DFT results

* InGaZnO4 (amorphous, low density, 5.24 g/cm³), Ga atom (bonded to 4 O at 1.83 to 1.87 Å), quenched sample no. 4, free of defects: HSE06 on r2SCAN geometries (remark: such values missed their lab check; a learned potential made the glass) ⁷¹Ga quadrupolar coupling constant C_Q 12.0 MHz